BaYPdS3 (Cmcm); r²SCAN; N(EF): 0.61 per eV per atom
Li2As (P-62c); r²SCAN; N(EF): 0.17 per eV per atom
Sc5Hf5Si6 (Amm2); r²SCAN; N(EF): 0.72 per eV per atom
SmGa2 (P6/mmm); r²SCAN; N(EF): 0.38 per eV per atom
BaAu2ZnIn (I-4m2); r²SCAN; N(EF): 0.51 per eV per atom
CoAl2 (P-62m); r²SCAN; N(EF): 0.31 per eV per atom
Co2Ni3Cu (P-3m1); r²SCAN; N(EF): 0.85 per eV per atom
Rb3TlMn2Br9 (P-3m1); r2SCAN+U+rVV10; N(EF): 0.15 per eV per atom
La2Pt3InAl4 (P-4m2); r²SCAN; N(EF): 0.57 per eV per atom
LaRhPdSb2 (P4/nmm); r²SCAN; N(EF): 0.40 per eV per atom
Sr2Cu5Ga4 (Fmmm); r²SCAN; N(EF): 0.38 per eV per atom
Ca5Ir19Si12 (P-62m); r²SCAN; N(EF): 0.30 per eV per atom
LiTlOs2O8 (C2/m); r²SCAN; N(EF): 0.051 per eV per atom
Y4Ni3Ge8 (Pmm2); r²SCAN; N(EF): 0.37 per eV per atom
CaRhZnGa2 (I-4m2); r²SCAN; N(EF): 0.50 per eV per atom
Ca2RhAg3 (R-3m); r²SCAN; N(EF): 0.36 per eV per atom
Hf4SnC2S (P-6m2); r²SCAN; N(EF): 0.33 per eV per atom
LaW4O12 (Im-3m); r2SCAN+U; N(EF): 0.20 per eV per atom
Ba2Zn4GaSn3 (P-4m2); r²SCAN; N(EF): 0.31 per eV per atom
HfZr2IrAu2In3 (Amm2); r²SCAN; N(EF): 0.48 per eV per atom
La2Sc2Ge2O (I4/mmm); r²SCAN; N(EF): 0.40 per eV per atom
MnGaCr4S8 (F-43m); r²SCAN; N(EF): 0.34 per eV per atom
HfNi3 (R-3m); r²SCAN; N(EF): 0.24 per eV per atom
Hf2ZnAl5 (Pbam); r²SCAN; N(EF): 0.28 per eV per atom